Computed values

crystal	symmetry	case	theory	remark	result
hexagonal BiInAu	P6_3mc	(11-20)-oriented surface, 6.7-Å-thick slab	rMS-RPBEl	doubtful	D(E) averaged from about 0.2 eV below to about 0.2 eV above EF 0.512 states/eV per atom
tetragonal La2SbTe3	P4/nmm	(100)-oriented surface, 11.1-Å-thick slab	r2SCAN+SOC	-	D(E) averaged from about 0.2 eV below to about 0.2 eV above EF 0.451 states/eV per atom
TiPt3Si6	P3m1	-	r2SCAN	-	D(E) averaged from about 0.2 eV below to about 0.2 eV above EF 0.379 states/eV per atom
Co3Ni2O8	C2/m	(100) surface, 13.3 Å film	r2SCAN+rVV10	-	D(E) averaged from about 0.2 eV below to about 0.2 eV above EF 0.329 states/eV per atom; spin polarization around the Fermi energy 51.84 %; max. atomic spin moment ms 1.449 μB
rhombohedral Al2Mo3W3	R32	(10-10)-oriented surface, 6.0-Å-thick slab	HISS	-	D(E) averaged from about 0.2 eV below to about 0.2 eV above EF 0.565 states/eV per atom
rhombohedral NbZrHf2N4	R-3m	(11-20)-oriented surface, 6.3-Å-thick slab	r2SCAN	-	D(E) averaged from about 0.2 eV below to about 0.2 eV above EF 0.494 states/eV per atom
L12 Cu3Ag	Pm-3m	(111)-oriented surface, 6.4-Å-thick slab	LDA (VWN)	doubtful: the k-mesh, or the interpolation on it, may be too coarse	D(E) averaged from about 0.2 eV below to about 0.2 eV above EF 0.573 states/eV per atom
monoclinic Ni6PdFe2	C2/m	-	LDA	-	D(E) averaged from about 0.2 eV below to about 0.2 eV above EF 1.053 states/eV per atom; spin polarization around the Fermi energy -66.48 %; max. atomic spin moment ms 2.806 μB
AlGa2Ru3	-	(010) thin film, t_film ≈ 13 Å, surface ∥ parent {110}_cubic	HSE06	-	D(E) averaged from about 0.2 eV below to about 0.2 eV above EF 0.724 states/eV per atom
tetragonal Y2SiS	I4_1/amd	(101)-oriented surface, 10.1-Å-thick slab	PBEsol	-	D(E) averaged from about 0.2 eV below to about 0.2 eV above EF 0.345 states/eV per atom
tetragonal Ru4MoHf5	P4/mmm	-	BEEF-vdW	-	D(E) averaged from about 0.2 eV below to about 0.2 eV above EF 0.472 states/eV per atom
TaZn8	I4/mmm	-	MS-B86bl	-	D(E) averaged from about 0.2 eV below to about 0.2 eV above EF 0.387 states/eV per atom